formula	symmetry	experiment	functional	result
GaMnGeO5	#58	-	PBEsol+DMFT at 600 K with no U on the anions	DMFT absorption onset (α = 5 μm⁻¹) in the insulating state 3.8 eV; α_DMFT(λ = 633 nm) 1.6 per μm; reflectivity at 633 nm (DMFT) 13 %; calculated paramagnetic bandgap Eg in the dynamical mean-field theory optics calculation 1.9 eV; DMFT-calculated solar absorptivity of the insulator at a film thickness of 200 nm 14 %
FeYBa2O5	#14	-	PBEsol+DMFT at 600 K with no U on the anions	DMFT absorption onset (α = 5 μm⁻¹) in the insulating state 3.9 eV; α_DMFT(λ = 633 nm) 0.0 per μm; reflectivity at 633 nm (DMFT) 13 %; calculated paramagnetic bandgap Eg in the dynamical mean-field theory optics calculation 2.6 eV; DMFT-calculated solar absorptivity of the insulator at a film thickness of 200 nm 3 %
ZnVO7Se2	#14	-	r2SCAN+DMFT at 600 K with no U on the anions	DMFT absorption onset (α = 5 μm⁻¹) in the insulating state 4.0 eV; DMFT-calculated solar absorptivity of the insulator at a film thickness of 200 nm 11 %; α_DMFT(λ = 633 nm) 0.6 per μm; reflectivity at 633 nm (DMFT) 12 %
iron(II) oxide	#71	-	PBEsol+DMFT at 600 K with no U on the anions	DMFT absorption onset (α = 5 μm⁻¹) in the insulating state 3.3 eV; α_DMFT(λ = 633 nm) 0.2 per μm; reflectivity at 633 nm (DMFT) 13 %; calculated paramagnetic bandgap Eg in the dynamical mean-field theory optics calculation 1.0 eV; DMFT-calculated solar absorptivity of the insulator at a film thickness of 200 nm 9 %
cadmium ferrite (CdFe2O4)	-	band gap 2.3 eV (n-type electrode)	PBEsol+DMFT at 600 K with no U on the anions	DMFT absorption onset (α = 5 μm⁻¹) in the insulating state 2.7 eV; α_DMFT(λ = 633 nm) 1.1 per μm; reflectivity at 633 nm (DMFT) 14 %; calculated paramagnetic bandgap Eg in the dynamical mean-field theory optics calculation 1.3 eV; DMFT-calculated solar absorptivity of the insulator at a film thickness of 200 nm 23 %
GaFeMgO4	#74	-	PBEsol+DMFT at 600 K with no U on the anions	DMFT absorption onset (α = 5 μm⁻¹) in the insulating state 4.3 eV; α_DMFT(λ = 633 nm) 0.0 per μm; reflectivity at 633 nm (DMFT) 10 %; calculated paramagnetic bandgap Eg in the dynamical mean-field theory optics calculation 2.1 eV; DMFT-calculated solar absorptivity of the insulator at a film thickness of 200 nm 1 %
ZnFe2(AsO4)2(OH)2	P21/c	-	PBEsol+DMFT at 600 K with no U on the anions	DMFT absorption onset (α = 5 μm⁻¹) in the insulating state 3.7 eV; α_DMFT(λ = 633 nm) 0.0 per μm; reflectivity at 633 nm (DMFT) 10 %; calculated paramagnetic bandgap Eg in the dynamical mean-field theory optics calculation 2.6 eV; DMFT-calculated solar absorptivity of the insulator at a film thickness of 200 nm 2 %
MnSiO3	C2/c	-	PBEsol+DMFT at 600 K with no U on the anions	DMFT absorption onset (α = 5 μm⁻¹) in the insulating state 5.2 eV; α_DMFT(λ = 633 nm) 0.0 per μm; reflectivity at 633 nm (DMFT) 8 %; calculated paramagnetic bandgap Eg in the dynamical mean-field theory optics calculation 2.9 eV; share of incident solar energy absorbed by a 200 nm thin film in DMFT 0.3 %